Simulation summary

## Li$_4$PoTe (P4/mmm, #123)
PET-MAD-S 1.6 (machine-learned potential) results
energy of mixing from Li2Po and Li2Te in the Fm-3m structure: 2.076 meV/atom